Calculated properties

[an optimally tuned hybrid (PBE-based)] La4TlNa3Se8 in R-3m, No. 166: short-range HFX fraction αSR (tuned) = 34.4 %, spread Ω of the Wannier function used in the optimal tuning = 4.03 Å²